Na3TmSc2Se6 (space group C2/m) by r2SCAN shifted to the HSE06 gap → long-wavelength refractive index 2.43, high-frequency dielectric constant 5.89, refractive index n (λ = 589 nm) 2.62, birefringence in the long-wavelength limit 0.173, birefringence at 589 nm 0.257, direct absorption edge (α = 1 μm⁻¹) 3.11 eV